| Compound | Space group | Case | Theory | Result | lab value |
|---|---|---|---|---|---|
| CsTaB$_2$O$_6$ | Cc | gap: HSE06, wavelength: 589, thickness: 500 | r²SCAN+rVV10 with independent particles and HSE06's gap, at 589 nm | refractive index at 589 nm (for photon energies below the direct gap) 1.81; Δn at 589 nm (for hν < direct E$_g$) 0.034 | - |
| RbTl$_2$GaF$_6$ | Fm$\bar{3}$m | - | HSE | theoretical E$_g$^dir 5.97 eV | - |
| Rb$_2$KVF$_6$ | P2$_1$/c | - | r²SCAN+U | density 3.57 g/cc; formation energy ΔE$_{cp}$ relative to the most competing phases -19 meV atom⁻¹ | Rb2KVF6 (elpasolite, Fm-3m): density = 3.59 g/cm³ (powder) |
| KSiBO$_4$ | P6$_3$ | - | an optimally tuned hybrid | theoretical band gap E$_g$ 9.37 eV | - |
| MnW2Cl8 | P2/m | - | r²SCAN+U+rVV10 | density 4.48 g/cc; formation energy ΔE$_{cp}$ relative to the most competing phases 40 meV atom⁻¹ | - |
| SiP2O7 | P63/m | - | DD-r²SCANH | DD-r2SCANH minimum direct gap minus fundamental gap 0.00 eV | - |
| NiTe | R3m | - | r²SCAN | magnetization M 0.00 μB/atom | - |
| ternary skutterudite Co$_2$Ge$_3$Te$_3$ | - | - | r²SCAN | enthalpy of formation -0.15 eV/atom | - |
| CsVOF3 | P4212 | - | r²SCAN+rVV10 | magnetization M 0.00 μB/atom | - |
| MnCoRuSb | F$\bar{4}$3m | - | r²SCAN | magnetization M 1.25 μB/atom | - |
| cubic perovskite CsMgCl3 | Pm-3m | - | r²SCAN+rVV10 | volume 25.6 A^3/atom | - |
| MgZr2In7 | P4/m | - | r²SCAN | enthalpy of formation -0.24 eV/atom | - |
| RbNa5As2 | P-3m1 | - | r²SCAN+rVV10 | theoretical band gap E$_g$ 0.58 eV | - |
| SrPb$_2$(PF$_6$)F$_5$ | P1 | - | LDA | enthalpy of formation -2.98 eV/atom | - |
| TlFeO(OH)$_3$ | P1 | - | r²SCAN+U+rVV10 | density 5.38 g/cc; formation energy ΔE$_{cp}$ relative to the most competing phases 98 meV atom⁻¹ | - |
| Gd$_2$ReC$_2$ | Pnma | - | r²SCAN | enthalpy of formation -0.47 eV/atom | - |